We ran r²SCAN on r²SCAN+rVV10 geometries on a Cl atom (in BCl; bonded to B) of the adsorbed product of the step O-H* + O-BCl2* → (O)2BCl* + HCl (earlier: BCl3 binds at O-H and loses Cl as HCl) on a-SiO<sub>2</sub> (4.1 OH/nm²) (θ = 0.69 nm⁻²) (remark: one small patch, and a learned potential made the glass; the surface is metastable, as it has a lower form; the product may have lower forms) and found that its net Bader charge of the chlorine atom in the ground state is -0.72 e, its Bader charge of Cl with the core hole (hole charge included) is 0.08 e and its ΔN<sub>Bader</sub> of the adsorbate (core-hole state minus ground state, overestimates charge transfer) is 0.18.